DFT results

Calculations on monoclinic AgPd2Ba4 (Cm, #8) with r²SCAN yield an average partial charge on barium by Bader partitioning of 1.02 e, an average partial charge on palladium by Bader partitioning of -1.46 e and an average partial charge on silver by Bader partitioning of -1.17 e.
With r²SCAN, we obtain for rhombohedral Ga2ZnPd4Ca (R-3m, #166) an average partial charge on calcium by Bader partitioning of 1.42 e, an average partial charge on palladium by Bader partitioning of -0.68 e, an average partial charge on zinc by Bader partitioning of 0.52 e and an average partial charge on gallium by Bader partitioning of 0.39 e.
Calculations on monoclinic Ca2Ge2Si (C2/m, #12) with r²SCAN yield an average partial charge on calcium by Bader partitioning of 1.36 e, an average partial charge on germanium by Bader partitioning of -1.02 e and an average partial charge on silicon by Bader partitioning of -0.66 e.
With r²SCAN, we obtain for hexagonal Ni13La3B2 (P6/mmm, #191) an average partial charge on lanthanum by Bader partitioning of 1.42 e, an average partial charge on nickel by Bader partitioning of -0.27 e and an average partial charge on boron by Bader partitioning of -0.36 e.